DFT results

With r²SCAN, we obtain for GaN:F (P63mc, [F] = 2.7×10²¹ cm⁻³, 6.25% of N sites) (periodic array of neutral dopants, at the undoped r2SCAN lattice, site symmetry m) (remark: not checked against measurements; another form is close in energy, and other methods may prefer it) a mean F nearest-neighbour bond length of 2.241 Å, a d_min(F–NN) of 1.915 Å, a longest F nearest-neighbor bond length of 2.868 Å, an off-centre displacement of fluorine of 1.12 Å, a mean bond distance between the atom to be replaced and its first neighbours in the perfect host crystal of 1.948 Å and a ⟨Δa/a⟩ expected on full cell relaxation of 0.427 %.
Calculations on 2H-WS2 (P63/mmc) with F on 1% of the S sites (3.7×10²⁰ cm⁻³) (bulk layered crystal, periodic array of neutral dopants, at the undoped r2SCAN+rVV10 lattice, site symmetry m) with r2SCAN+rVV10 (remark: not checked against measurements; another form is close in energy, and other methods may prefer it) yield a mean F nearest-neighbour bond length of 2.342 Å, a d_min(F–NN) of 2.162 Å, a longest F nearest-neighbor bond length of 2.702 Å, an off-centre displacement of fluorine of 0.38 Å, a net magnetic moment per dopant of 1 μ_B and a mean bond distance between the atom to be replaced and its first neighbours in the perfect host crystal of 2.409 Å.